Ba2BiLuO6 (R-3, #148)
functional: r2SCAN
magnetic moment: 0.00 μB per atom